GGA-PBEsol run on InGaAlSb3 in Cm finished: longitudinal speed of sound in a polycrystal = 4.001 km/s, transverse speed of sound in a polycrystal = 2.235 km/s, elastic Debye temperature = 236.7 K
SevenNet-l3i5 (machine-learned potential) run on Zr5TaIr2 in P-4m2 finished: formation energy = -0.37 eV per atom
PET-OMat-S (machine-learned potential) run on SnPb4SeTe4 in C2/m finished: transverse speed of sound in a polycrystal = 1.583 km/s, elastic Debye temperature = 162.7 K
r²SCAN run on Cs5K3S2Se2 in Cm, +2.4% [100] uniaxial strain, lateral dimensions fixed finished: static dielectric constant = 7.0
r²SCAN run on Ga4N3As in Cm finished: volume = 13.9 Å³ per atom
HSE12s+SOC run on CsRb2K2H5 in C2/m finished: computed band gap = 3.76 eV
rSCAN run on BaPd2P2 in I4/mmm (remark: doubtful: it includes the strain energy of another functional's geometry) finished: formation energy = -0.81 eV per atom
GGA-PBEsol run on GaAl4Sb5 in I-4m2 (remark: without LO-TO splitting) finished: highest zone-center phonon = 335 cm⁻¹